Ru in P63/mmc, N atom adsorption on the (0001) surface, unreconstructed, with the A step (close-packed, with a square microfacet), on the vicinal (01-19) surface with terraces 10.5 Å wide on average, between A and B steps in turn, one N per 8.1 Å of step, with N at the step, in an hcp hollow, bonded to 1 Ru of the terrace and 2 Ru of the step's foot by DFT (PBEsol) (remark: not checked against measurements; on a coarse k-mesh; may be a saddle) => energy relative to the most stable step site 0.27 eV